Computed values

Calculations on KInS(001) surface (Cmcm) (15.0 Å thick layer) with LDA yield a VBM depth below vacuum of 3.92 eV. With r2SCAN+SOC, we obtain for a rhenium atom occupying a magnesium lattice site in α-Mg2C3 (12.5% Re substitution) (remark: doubtful: the moment doesn't fit the electron count, so bands are partly filled on this k-mesh) a net μ_spin per cell of 0.772 μB, a largest local spin magnetic moment μ_spin of 0.426 μB and a maximum absolute m_orb over all atomic sites of 0.005 μB. With optB88-vdW, we obtain for a (10-10) film of TiV2 (about 13 Å thick, with Ta for the outermost V) a mean density of states in a window of roughly ±0.2 eV centred on E_F of 1.613 states/eV per atom. With GGA-PBEsol, we obtain for the (100) surface of Cs2PbBrI3 (Immm) (8.8 Å film) a calculated lowest direct band-gap energy E_dir of 1.756 eV. With vdW-DF-C09, we obtain for Pt2ZnGa2(100) surface (P4/mbm) (13.9 Å thick layer) a mean density of states in a window of roughly ±0.2 eV centred on E_F of 0.367 states/eV per atom. With GGA-PBEsol, we obtain for RbLiH2Br3Cl (P1) an average distance from Br to the nearest atom of 1.750 Å. Calculations on Zr4NiAg (P4/mcc) with WC yield a mean density of states in a window of roughly ±0.4 eV centred on E_F of 1.312 states/eV per atom. Calculations on the (010) surface of CuBSe2 (Pna21) (11.0 Å film) with r²SCAN yield a conduction band minimum below the vacuum level of 3.43 eV. With HSE, we obtain for Cr substituting for Al in Pt3Al (I4/mcm) (1 in 8) a mean density of states in a window of roughly ±0.4 eV centred on E_F of 0.443 states/eV per atom, a spin polarization ratio near the Fermi energy of 4.24 % and a largest local spin magnetic moment μ_spin of 3.140 μB. With PBEsol+SOC, we obtain for PrRuGe(100) surface (P4/nmm) (4.2 Å thick layer) a surface energy γ of 1.37 J/m². Calculations on Hf3Ti3VN7 (R3m) with r²SCAN yield a unit cell dimension a of 3.084 Å and a lattice parameter c of 52.51 Å. With r2SCANh, we obtain for a neutral arsenic vacancy (site 3 of 5) in GaAl6P2As5 (R3m) (periodic cell with 42 atoms) a calculated energy gap between occupied and unoccupied states of 0.000 eV. With BEEF-vdW, we obtain for P substituting for B in LuFe4B (P6/mmm) (1 in 6) (remark: doubtful: it includes the strain energy of another functional's geometry) a substitutional energy of -0.39 eV. Calculations on CrRh2(0001) surface (P63/mmc) (12.7 Å thick layer) with GGA-PBEsol yield a surface energy γ of 1.69 J/m². Calculations on Hg substituting for Zn (site 2 of 3) in CsCdZn3As3 (Pmm2) (1 in 12) with r²SCAN yield a unit cell dimension a of 4.257 Å, a b-axis lattice constant of 4.330 Å, a lattice parameter c of 10.85 Å, an avg. dopant–NN distance (4 neighbors) of 2.794 Å and a relative variation of the volume per atom of 1.680 %. With r2SCAN+rVV10, we obtain for the (101) surface of FrCdP (P4/nmm) (8.0 Å film) (remark: doubtful: it includes the strain energy of another functional's geometry) a surface energy γ of 0.52 J/m².